α-AlF3(01-12) with one added AlF3 unit, ligand transfer F* + AlCl3 → Cl* + AlFCl2, which hands Cl to the added Al atom (originally bonded to 5 F), 1.92 nm² cell; transition-state theory on rev-vdW-DF2//r2SCAN+rVV10 (remark: r2SCAN+rVV10 missed its lab check on barriers; a higher saddle may lie on the way; a lower path may exist; the barrier may be largely the molecule's release from another site; the products lie above the transition state); log10 of the rate constant (s⁻¹) from the adsorbed state at 150 °C -6.4; log10 of the rate constant (s⁻¹) from the adsorbed state at 250 °C -2.5; log10 of the rate constant (s⁻¹) from the adsorbed state at 350 °C 0.1
tetragonal O₄SiZr (space group #141), ruthenium diffusing interstitially, path: the lowest for long-range travel, charge +1; PBEsol (remark: a change of spin could lower the barrier; a rival form or path lies close; the supercell may bias an open shell's anisotropy; not checked against measurements); slope of migration energy vs. tensile biaxial strain in the (001) plane -74 meV/%; strain derivative of the migration barrier for uniaxial stress along [100] (tensile strain positive) -35 meV/%
InGaZnO₄ glass, one Ar atom, at one cell's bottleneck, in a ring of 1 Ga, 2 In, 2 Zn and 5 O atoms, centred 1.79 Å from the nearest atom of the undisturbed glass, closest contact Ar to In 2.54 Å; rev-vdW-DF2 on r2SCAN+rVV10 geometries (remark: not checked against measurements; a learned potential made the glass; bonds of the glass change; one of the path's saddles is unconfirmed, so the barrier may be too low; a lower path may be missing); gas permeation barrier, taken as the maximum insertion energy along the easiest path through the glass with respect to the free gas 4.26 eV; activation energy for diffusion, from the most stable site to the top of the easiest path through the glass 2.75 eV
monoclinic HfO₂, tungsten–lanthanum complex (WHf–LaHf), lowest-energy structure taken separately for each charge; DD-r2SCAN (remark: not checked against measurements); (0/1-) thermodynamic transition level above the valence band edge 4.09 eV; ∂(ε(0/-1) − E_VBM)/∂P 29 meV/GPa; linear pressure coefficient of E_CBM − ε(0/-1) -21 meV/GPa
Ruddlesden-Popper-type Ba₅Sn₄O₁₃, stress-free, space group I4/mmm, the ideal Ruddlesden-Popper cell's axes a ≤ b, single domain at 0 K and fixed strain; PBEsol (remark: not checked against measurements; its symmetry isn't settled); dielectric constant along b between fields of ±1 MV/cm 22.2; induced dipole moment per unit volume along b in a 1 MV/cm field 1.88 μC cm⁻²; volumetric capacitive energy density at 1 MV cm⁻¹ along b 0.94 J/cm³
isolated Pd adatom on H-terminated Ge(100)-(2×1) (one H per dimer atom); HSE06//r2SCAN+rVV10 (remark: the same calculation in r2SCAN+rVV10 missed its lab check on barriers; the adatom is metastable, as it's lower once it enters or rearranges the surface; it may sink or react before it hops); hopping diffusion barrier E_hop along the lowest-barrier direction 0.575 eV; ΔE_hop, second easiest direction 0.691 eV
rutile SnO₂ (space group P4₂/mnm), Re replacing Sn, total magnetic moment 2 μB for q = +1 and 3 μB for q = 0; HISS + one-dimensional multiphonon theory with HSE06 coupling (remark: from an extrapolated curve; such values missed their lab check badly, and real capture can be far faster); direct multiphonon hole capture cross-section at room temperature, charge state 0 2.5e-24 cm²
monoclinic O₂Zr, magnesium–fluorine complex (MgZr–FO), charge 0, spin 1/2, on the O site with 3 Zr at a mean 2.09 Å, about C1 symmetry, nucleus: Zr with 7 O at 2.03 to 2.26 Å, 2.2 Å from the atom with the most spin; PBEsol on HSE06 geometries (remark: this charge is never the stable one; the isotropic part is numerically unsure by about 3 MHz; the isotropic part lacks core polarization); isotropic component of the ⁹¹Zr hyperfine tensor 8.90 MHz
CH₂ substituting for N in freestanding monolayer h-BN; rev-vdW-DF2 (remark: the same atoms are lower as another defect; such values missed their lab check); (1+/0) thermodynamic transition level above the valence band edge 1.48 eV; position of the +1/0 defect transition level relative to E_vac -4.49 eV; (0/1-) thermodynamic transition level above the valence band edge 2.05 eV; position of the 0/-1 defect transition level relative to E_vac -3.92 eV
hydroxylated hexagonal La2O3(0001), with 10.0 OH per nm², surface O atom (bonded to H and 2 La, and to Zr of the adsorbate; donating an H bond to O; 0.1 Å below the adsorbate-free surface's top heavy atom) beside the adsorbed product of the step O-H* + O-Zr(C5H5)(NMe2)2* → (O)2Zr(C5H5)(NMe2)* + HNMe2 (earlier: ZrCp(NMe2)3 binds at O-H and loses NMe2 as HNMe2), coverage 0.83 per nm²; r2SCAN on r2SCAN+rVV10 geometries (remark: one of several forms of this termination; the surface is metastable, as it has a lower form; the product may have lower forms); Bader atomic charge q(O) in the electronic ground state -1.36 e
wurtzite GaN, manganese–germanium complex (MnGa–GeGa), overall spin moment 3 μB when the defect charge is +2, 4 μB when it is +1; r2SCAN (remark: the pair isn't bound at some charges; from an extrapolated curve; such barriers missed their lab check, and real ones can be far lower); classical electron capture barrier at charge +2 from the configuration coordinate diagram 0.71 eV
hexagonal Ru (space group #194), interstitial-substitutional O-P pair (P on the Ru site), periodic simulation cell of 96 sites; PBEsol on rescaled r2SCAN geometries (remark: not checked against measurements); binding energy (most stable structure identified, positive for attraction and negative for repulsion) 1.402 eV
V_O near the SiO₂/4H-SiC interface, polar (0001) and (000-1) faces, 0.7 Å inside the amorphous SiO₂ layer from interface 2, which it forms with the C face ((0001̄)) of 4H-SiC; r2SCAN (remark: one site in one model; one charge is only metastable; the defect moves or rebonds away from this site; the same calculation in HSE06 missed its lab check); (0/-2) charge transition level above the VBM of 4H-SiC 3.09 eV; (-1/-2) charge transition level above the VBM of 4H-SiC 2.79 eV
the aqueous cleavage of the Ge-Ge bond of GeH(GeH3)(OH)-GeH3 (a cluster model of germanium) by HF2⁻ with NH4⁺, 3 further explicit waters, etchant at 1 mol/L, its parts already together, direct path with no adduct; PBE0-D3(BJ)/SMD//B3LYP-D4 (remark: this method missed its lab check; the change with temperature is unreliable; a lower path may exist; ωB97M-V's barriers for Ge and SiGe are far above those from measured etch rates); log10 of the reaction rate per bond in 1/s from the Eyring equation at 80 °C with the preassociated etchant complex at 1 M -9.1
all-amorphous ZrO₂-on-Al₂O₃ stack, Zr atom (bonded to 6 O at 2.08 to 2.22 Å and 1 H at 2.15 Å; bonded to the added H; 4.8 Å into the amorphous ZrO2 from the interface) at interstitial H (charge -1; 4.0 Å into the amorphous ZrO2 from the interface) in a stack; r2SCAN ΔSCF on HSE06 geometries (remark: atoms' shifts narrowly missed their lab check; one small model of the interface; includes a wider rearrangement of the stack); E_B − ⟨E_B⟩ for Zr 3d (average taken inside the amorphous ZrO₂ without the defect) -0.21 eV
amorphous Ga-Zn oxide (Ga:Zn = 1:5), 12 non-hydroxyl O atoms (those within 4 Å of the defect) at interstitial H (charge +1; as a hydroxyl; nearest metals Zn at 2.4 Å, Ga at 2.5 Å, Zn at 2.6 Å, Ga at 2.6 Å and Zn at 2.8 Å); r2SCAN (remark: not checked against measurements; a learned potential made the glass; without the cell's charged background, about 0.2 eV higher per unit of positive charge); average O 1s XPS binding-energy shift (initial-state approximation, referenced to the same atoms without the defect) 0.14 eV